| Compound | Space group | Case | Theory | Result |
|---|---|---|---|---|
| SrNiH6 | R-3m | - | r²SCAN+rVV10 | median energy of the optical transitions 5.333 eV |
| Cs2PdHgBr6 | I4/mmm | - | LAK | median energy of the optical transitions 3.656 eV |
| Na2TaVS4 | P-62m | - | r²SCANh | median energy of the optical transitions 3.799 eV |
| AuAlSnSe4 | C2 | chemically ordered, C2 | DFT (PBEsol) | median energy of the optical transitions 2.946 eV; energy relative to the I-4 order 25.12 meV/atom |
| Cu2InBSe4 | Aem2 | - | HSE06 hybrid DFT | median energy of the optical transitions 4.862 eV |
| Bi3GaS3Te3 | Pm | +2.4% biaxial strain in the (001) plane | r²SCAN+rVV10 | median energy of the optical transitions 3.039 eV; energy relative to the unstrained cell 6.678 meV/atom; mean in-plane stress, positive in tension 1.502 GPa |
| Ni2In-type CaH2 | - | initial structure: P63/mmc | HSE06+BSE | median energy of the optical transitions 4.607 eV |
| Cs3InF6 | I4/mmm | - | DFT (PBEsol) | median energy of the optical transitions 12.86 eV |